DFT results

## Mg-doped Σ3 (111)[1-10] coherent twin grain boundary of fcc Al, with 1.21 solute atoms per square nanometre
RPBE results
remark: the same calculation in r2SCAN missed its lab check; the solute's site lies off the boundary plane
segregation energy from its most stable site in bulk Al (negative if bound) (most stable site): -0.03 eV